DFT results

## C14 Laves phase Cr2Ti, (10-10) surface, slab thickness = 12.5 Å
PBEsol results
E_surf: 3.11 J m⁻²

## In4RhIr3 [I4/mmm], (100) surface, slab thickness = 11.4 Å
r2SCAN results
E_surf: 1.13 J m⁻²